freestanding HfO2 membrane with (001) faces and 2 cation layers, derived from the antipolar orthorhombic Pbca polymorph, Miller indices referred to a 10.0 × 5.2 × 5.0 Å cell, clean surface by HSE06 on r2SCAN+rVV10 geometries (remark: not checked against measurements) => polymorph energy of the bulk from which the slab was cut, measured from the monoclinic (P21/c) bulk 57.8 meV per cation
substrate-free Hf0.5Zr0.5O2 film 6 cation layers thick, cut parallel to the (001) plane of the tetragonal P42/nmc crystal, hkl relative to a 3.6 Å × 3.6 Å × 5.2 Å cell, alternating Hf and Zr cation planes, each surface covered with 1 HF per 26 Å² cell by r2SCAN+rVV10 (remark: not checked against measurements) => polymorph energy of the bulk from which the slab was cut, measured from the monoclinic (P21/c) bulk 94.5 meV per cation